When RhGe2 [Fm-3m] is calculated with HSE06, the average DOS within approximately ±0.2 eV of the Fermi level is 0.320 states/eV per atom and the mean carrier speed at the Fermi energy is 9.148 10⁵ m/s.
When HfTaGaC [P-3m1] (+0.5% biaxial strain in the (11-20) plane) is calculated with OFR2, the average DOS within approximately ±0.2 eV of the Fermi level is 0.290 states/eV per atom.
When TiN [P-6m2] is calculated with r2SCAN+rVV10, the average DOS within approximately ±0.2 eV of the Fermi level is 0.436 states/eV per atom, the mean carrier speed at the Fermi energy is 2.967 10⁵ m/s, the spin polarization near the Fermi level is 39.62 % and the maximum atom-resolved spin moment is 0.528 μB.
We ran PBEsol on D019 WCo3 ((10-10) in-plane biaxial strain of -3%) and found that its average DOS within approximately ±0.2 eV of the Fermi level is 0.862 states/eV per atom, its spin polarization near the Fermi level is -2.27 %, its maximum atom-resolved spin moment is 0.153 μB, its strain-induced change in total energy is 39.88 meV per atom and its average in-plane normal stress (+ tensile, − compressive) is -19.63 GPa.
When La2Rh [R-3m] is calculated with r2SCAN (remark: doubtful: it relaxed to a cell whose proportions differ from the given one's by over 8%), the average DOS within approximately ±0.2 eV of the Fermi level is 1.044 states/eV per atom and the mean carrier speed at the Fermi energy is 3.500 10⁵ m/s.
We ran HSE06 on SrAu2Al [R-3m] (fixed SrPt2Al cell) and found that its average DOS within approximately ±0.2 eV of the Fermi level is 0.406 states/eV per atom and its mean carrier speed at the Fermi energy is 8.429 10⁵ m/s.
We ran r2SCAN+rVV10 on CeFeGe3 [I4mm] (under 7.5 GPa pressure) (remark: doubtful: the average over energy may be far from the value at the Fermi level itself, and can even change the other way) and found that its average DOS within approximately ±0.2 eV of the Fermi level is 0.735 states/eV per atom.
We ran PBEsol on RuCu8 [I4/mmm] (under 6 GPa pressure) and found that its average DOS within approximately ±0.2 eV of the Fermi level is 0.665 states/eV per atom.
We ran BLYP on LaZn2Ga3 [P6/mmm] and found that its average DOS within approximately ±0.2 eV of the Fermi level is 0.464 states/eV per atom.
We ran WC on CaCu2Ga3 [P6/mmm] and found that its average DOS within approximately ±0.2 eV of the Fermi level is 0.252 states/eV per atom.
We ran r2SCAN+rVV10 on NbO [Pm-3m] and found that its average DOS within approximately ±0.2 eV of the Fermi level is 0.342 states/eV per atom.
We ran HSE06 on Ta3Nb4 [I4/mmm] ((110) in-plane biaxial strain of -0.75%) and found that its average DOS within approximately ±0.2 eV of the Fermi level is 1.136 states/eV per atom, its strain-induced change in total energy is 1.212 meV per atom and its average in-plane normal stress (+ tensile, − compressive) is -1.613 GPa.
When SnTi2O [Cmmm] is calculated with LDA, the average DOS within approximately ±0.2 eV of the Fermi level is 0.384 states/eV per atom and the mean carrier speed at the Fermi energy is 3.763 10⁵ m/s.
We ran r2SCAN+SOC on Ag2Pd3Zn [P4/mmm] and found that its average DOS within approximately ±0.2 eV of the Fermi level is 0.280 states/eV per atom.
When TiHfTaGe6 [P2] (under 4.5 GPa pressure) is calculated with PBEsol, the average DOS within approximately ±0.2 eV of the Fermi level is 0.290 states/eV per atom.
When TiAg5 [P-62m] is calculated with r2SCAN, the average DOS within approximately ±0.2 eV of the Fermi level is 0.761 states/eV per atom, the directionally averaged bare plasma frequency is 4.182 eV, the intraband plasma energy for polarisation parallel to the basal plane is 4.364 eV, the intraband plasma energy for polarisation parallel to the c axis is 3.791 eV, the ρ0λ averaged over transport directions is 11.32 10⁻¹⁶ Ω m² and the basal-plane ρλ is 11.16 10⁻¹⁶ Ω m².
We ran r2SCAN on Ca3Mg [P-6m2] and found that its average DOS within approximately ±0.2 eV of the Fermi level is 1.154 states/eV per atom, its directionally averaged bare plasma frequency is 4.153 eV, its intraband plasma energy for polarisation parallel to the basal plane is 3.964 eV, its intraband plasma energy for polarisation parallel to the c axis is 4.507 eV, its ρ0λ averaged over transport directions is 14.19 10⁻¹⁶ Ω m² and its basal-plane ρλ is 14.88 10⁻¹⁶ Ω m².
When RuO2 [P42/mnm] (-1.5% biaxial strain in the (110) plane) is calculated with WC, the average DOS within approximately ±0.2 eV of the Fermi level is 0.592 states/eV per atom.
When CuAl5 [P-3m1] (fixed AgAl5 cell) is calculated with r2SCAN, the average DOS within approximately ±0.2 eV of the Fermi level is 0.395 states/eV per atom, the directionally averaged bare plasma frequency is 9.158 eV, the intraband plasma energy for polarisation parallel to the basal plane is 9.665 eV, the intraband plasma energy for polarisation parallel to the c axis is 8.046 eV, the ρ0λ averaged over transport directions is 6.884 10⁻¹⁶ Ω m² and the basal-plane ρλ is 6.270 10⁻¹⁶ Ω m².
When Nb6AlBi [Pm-3] (fixed Nb6InBi cell) is calculated with PBEsol, the average DOS within approximately ±0.2 eV of the Fermi level is 1.347 states/eV per atom.
We ran HSE06 on Zr4CN3 [R-3m] (shear strain of +3% between the [0001] and [1-100] directions) and found that its average DOS within approximately ±0.2 eV of the Fermi level is 0.250 states/eV per atom, its strain-induced change in total energy is 6.441 meV per atom and its shear stress is 5.685 GPa.
When Ag2Cu [P4/nmm] is calculated with HSEsol, the average DOS within approximately ±0.2 eV of the Fermi level is 0.220 states/eV per atom.
When Hg2MgSe2Te [Immm] is calculated with LDA, the average DOS within approximately ±0.2 eV of the Fermi level is 0.393 states/eV per atom.
We ran PBEsol on In3BN2P2 [P-4m2] and found that its average DOS within approximately ±0.2 eV of the Fermi level is 0.123 states/eV per atom.